Computed values

1. bare TiN(100) against amorphous SiO<sub>2</sub> terminated by 4.1 OH per nm², initial uptake of tetrakis(dimethylamido)molybdenum after the inhibitor aniline (100 Pa; a layer with a one-molecule gap in each cell wherever it stays), precursor at 10 Pa: transition-state theory on r²SCAN+rVV10 (no better than guessing on published processes) (remark: this method missed its lab check on sticking probabilities; first steps on ideal surfaces, not a film's selectivity; one patch of a glass that a learned potential made; the slab has a lower form; this approach missed its lab check on selectivity; uptake on SiO2 may be too high; uptake on TiN(100) is rough) log10 of the uptake rate on TiN(100) over that on SiO2 (150 °C) -22.1, log10 of the uptake rate on TiN(100) over that on SiO2 (250 °C) -19.9, log10 of the uptake rate on TiN(100) over that on SiO2 (350 °C) -18.4